compound  case  method  remark  C_Q (e²qQ/h) of ⁷¹Ga [MHz]
In-Ga-Zn oxide (amorphous, 2:1:2 metal atomic ratio)  Ga atom (bonded to 4 O; 3.69 Å from the defect) at interstitial H (charge +1; as a hydroxyl; nearest metals Ga at 2.4 Å, Zn at 2.4 Å, Ga at 2.9 Å, Zn at 3.0 Å and In at 3.3 Å)  LAK on r2SCAN geometries  such values missed their lab check; a learned potential made the glass  -14.9
amorphous In-Ga mixed oxide with a molar In-to-Ga ratio of 1:2  Ga atom (bonded to 5 O; to 4 O without the defect; 3.68 Å from the defect) at interstitial H (charge -1; as H on metal; nearest metals Ga at 1.8 Å, In at 2.1 Å, In at 2.4 Å, In at 3.3 Å and Ga at 3.5 Å)  LAK on r2SCAN geometries  such values missed their lab check; a learned potential made the glass; usually not the lowest form at this charge; includes a lasting rearrangement of the glass  22.6
amorphous Ga2O3  Ga atom (bonded to 4 O; 3.45 Å from the defect) at an O vacancy holding one H (charge -1; as H on metal; the missing O was bonded to 3 Ga; nearest metals Ga at 1.7 Å, Ga at 1.7 Å, Ga at 2.0 Å, Ga at 3.3 Å and Ga at 3.3 Å)  HSE06 on r2SCAN geometries  such values missed their lab check; a learned potential made the glass; metals trap two of the electrons  10.1
amorphous Ga-Zn mixed oxide with a molar Ga-to-Zn ratio of 5:1  Ga atom (bonded to 5 O; 3.57 Å from the defect) at an O vacancy holding one H (charge -1; as H on metal; the missing O was bonded to 2 Ga and 1 Zn; nearest metals Ga at 1.6 Å, Ga at 1.6 Å, Zn at 2.3 Å, Ga at 2.9 Å and Ga at 3.1 Å)  LAK on r2SCAN geometries  such values missed their lab check; a learned potential made the glass; metals trap two of the electrons; the sign means little, as η is near 1  11.2